DFT-r2SCAN predicts that BeMgN2Sr (space group I4mm) has a computed energy gap of 0.55 eV.
r2SCAN+D3(BJ) gives HfPtSe3Te (space group P3m1) (+1.5% biaxial strain in the (0001) plane, other dimensions held) a computed energy gap of 0.20 eV.
DFT-HSE06 predicts that Mg2Y2LuIn (space group P-3m1) has a computed energy gap of 0.00 eV.
vdW-DF2 gives ScAgAlSn (space group Pmmm) a computed energy gap of 0.00 eV.
HSE03 predicts that ordered Si0.5Sn0.5 (space group R-3m) has a computed energy gap of 0.00 eV.
DFT-HSE06 gives Cu3NbSe3Te (space group R3m) a computed energy gap of 1.94 eV.
HSE06+D3 gives ordered Hf0.25Ti0.25Zr0.5S1.5Se0.5 (space group Cm) a computed energy gap of 1.18 eV.
DFT-HSE06 predicts that Hf2N4NbV (space group P3m1) (constrained to the Hf2TaNbN4 lattice) has a computed energy gap of 0.00 eV.
DFT-r2SCAN gives ordered Ge0.5Si2.5N4 (space group F-43m) (+1.6% uniaxial deformation along [111], cell otherwise fixed) a computed energy gap of 3.92 eV.
PBE0 gives Rb2SnTe4Zn (space group I-42m) (constrained to the Rb2ZnGeTe4 lattice) a computed energy gap of 2.20 eV.
DFT-HSE06 predicts that BeCdO2 (space group P-4m2) has a computed energy gap of 2.47 eV.
GW (G₀W₀@r2SCAN) predicts that cubic strontium chloride has a computed energy gap of 7.87 eV. As measured, it has a band gap of 7.5 eV.